rev-vdW-DF2//r2SCAN+rVV10 run on initially bare β-Si3N4(10-10), after adsorbing 6.8 HBr per nm², removal of one surface atom as NH3(g), 1.32 nm² cell (remark: not checked against measurements; a rebuilt layer, which a real surface needn't reach; an upper bound) finished: removal energy (at the easiest site found, with any ligands taken from the surface) = 5.25 eV
RPBE on r2SCAN geometries run on F-modified H-Si(110) (originally one H on each top Si, 9.6 F/nm² in place of H), recoil ejection of SiF from the surface, kick along the outward normal to the group SiF as a whole, which has 3 Si-Si bonds to the surface and whose Si lies 1.34 Å below the highest atom, 1.25 nm² cell at 0 K (remark: the same calculation in r2SCAN missed its lab check on differences between elements' cohesive energies) finished: frozen-atom removal energy (to take neutral SiF far away with every atom frozen) = 5.46 eV